Computed values

[DFT (r2SCAN)] Ru substituting for Co at the coincidence interface of Si-terminated CoSi2(111) with Ru(0001), most stable site, one solute atom per 0.86 nm², matched at 7:13 surface cells, rotated by 5.2°, Ru strained by 2% and 2% (remark: an idealized interface, with no sites tried inside the Ru): shortest Ru-Si distance from the solute = 2.47 Å, shortest Ru-Ru distance from the solute = 2.84 Å, Bader charge of the Ru solute = -0.82 e, Voronoi volume of the Ru solute = 13.6 Å³
[DFT (r2SCAN)] Ru in place of Co at the CoSi(001) (B20) / TiN(111) (Ti-terminated) coincidence interface, most stable site, one solute atom per 1.15 nm², matched at 6:15 surface cells, rotated by 0°, TiN strained by 1.5% and -2.4% (remark: an idealized interface, with no sites tried inside the TiN; r2SCAN probably overstates its magnetism; the host has moments that may be an artifact; the interface was relaxed in a higher electronic state): shortest Ru-Si distance from the solute = 2.40 Å, shortest Ru-Co distance from the solute = 2.69 Å, shortest Ru-Ti distance from the solute = 2.95 Å, Bader charge of the Ru solute = -0.93 e, Hirshfeld magnetic moment of the Ru solute = 0.07 μB, Voronoi volume of the Ru solute = 13.1 Å³